At the r2SCAN+rVV10 shifted to the HSE06 gap level, C14H10O6S (space group P21/m, #11) shows a real part of the refractive index at 589 nm with the electric field 15° off the a axis of 1.80, a n_b(589 nm) of 1.91 and a n (λ = 589 nm, E at 34° to c) of 1.97.
At the r2SCAN+U level, Tl2CuF8 (space group C2/m) shows a mean atomic volume of 13.1 Å^3/atom.
At the r2SCAN level, the Ba-Sr-Ca-Pd compound Ba2SrCaPd (space group P4/mmm, #123) shows a plasma energy ħω_p of 2.53 eV, a Fermi velocity v_F (rms) of 3.72 ×10⁵ m/s, an electrical resistivity times electron MFP of 31.7 ×10⁻¹⁶ Ω m², a minimum plasma frequency of 2.47 eV, a max. plasma freq. of 2.65 eV and a best-axis ρλ of 28.3 ×10⁻¹⁶ Ω m².
According to r2SCAN, Mg4Pt5Zn (space group P4/mmm) has a total DOS at the Fermi energy calculated with SOC of 0.20 per eV per atom and an atomization energy per atom with SOC of 4.22 eV/atom.
According to r2SCAN, NbCoAs (space group Pnma) has a magnetic moment of 0.27 μ_B/atom.
According to r2SCAN+rVV10, the barium copper gold antimonide Ba2CuAuSb2 (space group P-6m2, #187) has a solar absorptance α_s (opaque) of 59 %, a luminous transmittance T_lum for a 10 nm thin film of 26 %, a bandwidth of hyperbolic dispersion of 0.00 eV and an average interband ε₂ between 800 and 2500 nm of 4.9.
At the r2SCAN+rVV10 level, the calcium copper antimonide Ca6CuSb2 (space group P-62m, #189) shows an incompressibility of 38 GPa.
According to r2SCAN+U+rVV10, Ti3AtCl7 (space group Cm) has a mean Bader atomic volume of titanium of 10.5 Å3, a mean Bader atomic volume of astatine of 42.7 Å3 and a mean Bader atomic volume of chlorine of 30.3 Å3.
At the r2SCAN level, the radium europium zirconium oxide RaEuZr2O6 (space group P4/mmm, #123) shows a DOS effective mass m_d* of the conduction band of 0.62 mₑ, an electron effective density of states (Nc) at 300 K of 1.2e+19 cm^-3, a separation between the lowest conduction band and the next one of the same spin of 0.00 eV, a separation between E_c↑ and E_c↓ of 0.11 eV, a m*_DOS,h of 48 mₑ and a valence band effective density of states N_v at 300 K of 8.3e+21 cm^-3.
At the r2SCAN+rVV10 level, the potassium thallium calcium bromide K2TlCaBr5 (space group Cmc21, #36) shows an E_f of -1.81 eV/atom.
At the r2SCAN level, the niobium vanadium cobalt germanide NbVCo2Ge2 (space group Pm, #6) shows a shear elastic modulus of 103 GPa, an E of 261 GPa, a Poisson's coefficient ν of 0.27, a crystal density of 7.80 g cm⁻³, a bulk modulus of 193 GPa and an A_U of 0.00.
At the r2SCAN level, the Ba-Ni-Rh-Sn compound Ba2NiRhSn4 (space group Amm2, #38) shows an elastic modulus c11 of 95.7 GPa, an elastic modulus c12 of 58.6 GPa, an elastic modulus c13 of 33.5 GPa, an elastic modulus c22 of 103 GPa, an elastic modulus c23 of 37.6 GPa and an elastic modulus c33 of 70.0 GPa.
According to r2SCAN+rVV10, CaY3Te4 (space group Cmmm) has a bare Drude plasma energy of 4.53 eV, a minimum principal-axis bare plasma energy ħω_p,min of 4.23 eV, a lowest plasmon energy ħω_pl of 15.63 eV, a −ε′/ε″ (633 nm) of 0.04, a solar absorptance α_s (opaque) of 50 % and a luminous transmittance T_lum for a 10 nm thin film of 82 %.
According to r2SCAN+rVV10, SrSn2Br6·5H2O (space group C2/c, #15) has an effective mass of holes at an angle of 3° to [10−1] of 2.1 mₑ, a b-axis hole effective mass of 5.9 mₑ and an effective mass of holes at an angle of 26° to [101] of 10 mₑ.
At the r2SCAN + spin-orbit coupling level, ordered K0.5Na0.5BiCl4 (space group P2/m, #10) shows a spin splitting ΔE_VB of 0.00 meV, a valence-band spin-splitting coefficient α of 0.00 eV Å, a spin-orbit-induced spin splitting in the conduction band of 0.00 meV and a spin-splitting parameter α of the conduction band of 0.00 eV Å.
At the r2SCAN level, the potassium gadolinium niobium oxide K3GdNb2O8 (space group P-3m1, #164) shows an opposite-spin valence band edge below the VBM of 0.00 eV and a CBM offset between the two spin channels of 0.22 eV.
At the r2SCAN level, the Ca-Ni-Cu compound CaNi2Cu (space group R-3m, #166) shows a bare Drude plasma energy of 3.05 eV, a minimum principal-axis bare plasma energy ħω_p,min of 2.59 eV, a lowest plasmon energy ħω_pl of 8.78 eV, a −ε′/ε″ (633 nm) of 0.37, a solar absorptance α_s (opaque) of 39 % and a luminous transmittance T_lum for a 10 nm thin film of 28 %.
According to HSE06, Fr2SiP2 (space group Ibam) has a calculated smallest direct band-gap energy E_g,dir of 2.27 eV, a calculated energy gap including spin-orbit interaction of 1.81 eV and a calculated direct band gap with SOC of 2.27 eV.
At the r2SCAN level, the Mg-Rh-Cu compound Mg4RhCu (space group P4/mmm, #123) shows a shear elastic modulus of 46.4 GPa, an E of 113 GPa, a Poisson's coefficient ν of 0.22, a crystal density of 4.26 g cm⁻³, a bulk modulus of 64.0 GPa and an A_U of 1.1.
According to r2SCAN, the lanthanum silver silicide LaAg4Si2 (space group Cmmm, #65) has an elastic modulus c11 of 149 GPa, an elastic modulus c12 of 81.1 GPa, an elastic modulus c13 of 58.7 GPa, an elastic modulus c22 of 127 GPa, an elastic modulus c23 of 83.9 GPa and an elastic modulus c33 of 149 GPa.
According to r2SCAN, the Mg-Au compound Mg7Au (space group Fm-3m, #225) has a mean Bader atomic volume of magnesium of 17.1 Å3 and a mean Bader atomic volume of gold of 45.7 Å3.
According to r2SCAN, the Ti-V-Ga compound TiV4Ga (space group Cmmm, #65) has an average interband ε₂ between 800 and 2500 nm of 47.
According to r2SCAN+rVV10, ordered Na2Se0.5S0.5 (space group I41/amd, #141) has a m_h (∥ ab) of 3.3 mₑ and a hole effective mass along [001] of 2.9 mₑ.
At the r2SCAN level, Fe3IrP8 (space group P2/m) shows a bulk resistivity times mean free path along the axis where the product is largest of 188 ×10⁻¹⁶ Ω m² and a spin polarisation of the current of 80 %.